DFT results

1. FNbO₃Tl₂ [I4mm]: DFT-PBEsol E_f -2.06 eV atom⁻¹
2. MoS₈Se₂Sn₄ [P3m1]: rev-vdW-DF2 E_f -0.46 eV atom⁻¹
3. barium palladium silicide (BaPd₂Si₂) [P4/nmm]: DFT-PBEsol E_f -0.70 eV atom⁻¹
4. Rb₃SbTe₄ [I-43m]: BEEF-vdW E_f -0.71 eV atom⁻¹
5. YSc₂Sn₄ intermetallic [Immm]: DFT-r2SCAN E_f -0.54 eV atom⁻¹
6. CsMnFeCl6 [P-31c]: WC (remark: not the ground state; doubtful: it includes the strain energy of another functional's geometry) E_f -1.29 eV atom⁻¹
7. MgHgSe2 [R3m]: DFT-PBEsol E_f -0.70 eV atom⁻¹
8. Zn2ScPd3 [P4/mmm]: PET-OMat-S (machine-learned potential) E_f -0.69 eV atom⁻¹